DFT results

[r2SCAN+U] Ni2ScTaO6 (R3): volume = 10.9 Å³/atom
[r²SCAN] AgUO2(AsO4) (P-1): volume = 16.3 Å³/atom
[r²SCAN] FePd2Pt2 (I4/mmm): volume = 14.6 Å³/atom
[r²SCAN] La8MgZn2 (C2/m): volume = 32.4 Å³/atom
[r2SCAN+U] CuCrF5 (C2/m): volume = 12.9 Å³/atom
[r2SCAN+rVV10] BaIn2SnBr6 (R3): volume = 34.6 Å³/atom
[r²SCAN] CaMn2P2 (P-3m1): volume = 19.4 Å³/atom
[r2SCAN+rVV10] BaAgNpSe3 (Cmcm): volume = 27.7 Å³/atom